First-principles data

With r2SCAN meta-GGA, we obtain for Si-site B in the core of the 90° Si-core Shockley partial in silicon carbide (space group F-43m) (Burgers vector 1/6⟨112⟩, line along ⟨110⟩, glide plane (111), core structure: glide set, with the double-period reconstruction, one defect per 12.3 Å of line) (remark: this method missed its lab check in Si) a binding energy to the dislocation (positive if they attract, Fermi level at mid-gap, charge +1 at the core and -1 in the bulk) of 1.82 eV, a binding energy to the dislocation (positive if they attract, charge +1) of 3.41 eV, a binding energy to the dislocation (positive if they attract, charge 0) of 2.02 eV and a binding energy to the dislocation (positive if they attract, charge -1) of 0.68 eV.